First-principles data

According to rev-vdW-DF2, CH2CCH2 adsorbed on Ir(111) has a ΔE_ZPE upon adsorption of 0.09 eV, a sum of net atomic Bader charges over the adsorbate of -0.21 e, a work function shift on adsorption at 1 adsorbate per 1.03 nm² of -0.61 eV and a top harmonic vibrational frequency of the adsorbed species of 3036 cm^-1.

At the rev-vdW-DF2 level, SiI2 adsorbed on Si-terminated ZrSi2(021) (axes c < a < b) shows a ΔE_ZPE upon adsorption of 0.03 eV, a sum of net atomic Bader charges over the adsorbate of -0.34 e, a work function shift on adsorption at 1 adsorbate per 0.92 nm² of -0.04 eV and a top harmonic vibrational frequency of the adsorbed species of 357 cm^-1.

According to rev-vdW-DF2, CH₃CHCO/Co(0001) has a ΔE_ZPE upon adsorption of 0 eV, a sum of net atomic Bader charges over the adsorbate of -0.68 e, a work function shift on adsorption at 1 adsorbate per 0.85 nm² of -0.33 eV and a top harmonic vibrational frequency of the adsorbed species of 3023 cm^-1.

At the rev-vdW-DF2 level, SiF₂I₂/RhSi(011) (MnP-type, Si-terminated, axes b < a < c) shows a ΔE_ZPE upon adsorption of 0.01 eV, a sum of net atomic Bader charges over the adsorbate of 0.06 e, a work function shift on adsorption at 1 adsorbate per 1.58 nm² of -0.16 eV and a top harmonic vibrational frequency of the adsorbed species of 909 cm^-1.